At the PET-OMAD-S (machine-learned potential) level, InGaNAs in Pmm2, orthorhombic shows an isotropic shear modulus μ (Hill approximation) of 37.39 GPa, an E_Hill of 98.96 GPa, a polycrystalline Poisson's ratio ν (Hill average) of 0.323, a Vickers hardness (empirical model) of 5.646 GPa, an aggregate compressional wave velocity VP of 4.839 km/s and an isotropic aggregate VS of 2.472 km/s. At the LDA level, CsCl-type CsBr in Pm-3m, cubic shows a volume of 35.3 Å3/atom. At the rev-vdW-DF2 level, SnSeO in P3m1, trigonal shows a density of electronic states g(E) within roughly 0.4 eV on either side of the Fermi level of 0.236 states/eV per atom. At the HSE06 level, Al3Ga3S6TeSe2 in Cm, monoclinic (+3% biaxial strain in the (001) plane) shows a first-shell Te bond distance (max.) of 2.531 Å and an ε⊥ (normal to the (001) plane) of -1.961 %.